Computed values

Compound	Space group	Case	Method	Remark	Result
MnTe	P63/mmc	-	GGA-PBEsol	-	total magnetic moment per atom 1.0 μB/atom
Pb3SiGe2C6	P31m	neutral Pb vacancy, 36-atom cell	r2SCAN+rVV10	-	highest spin moment of any atom 0.485 μB
Ag3In	#164	-	r²SCAN	-	a 3.027 Å; lattice constant c 9.512 Å
ordered MgSn0.5Si0.5N2	#82	point defect V_Si (q = 0), 32-atom cell	PBE+D3(BJ)	-	cell spin magnetic moment 4 μB; highest spin moment of any atom 0.931 μB
CaPbTi2O6	#25	-	GGA-PBEsol	-	a 3.763 Å; length of lattice vector b 7.597 Å; lattice constant c 4.394 Å
TaNbO5	#25	point defect Ta_Nb (q = 0), 28-atom cell	GGA-PBE	-	average outward movement of the atoms coordinating the defect site 0.001 Å; maximum host-atom displacement 0.031 Å
PtPd2NiSi2	#115	point defect Al_Pt, 1 in 4	BLYP	doubtful: it includes the strain energy of another functional's geometry	energy of substitution 0.9 eV
3R-WS2	R3m	Cl substituting for S (site 1 of 2), 1 in 32	PBE+D3(BJ)	-	energy of substitution 1.7 eV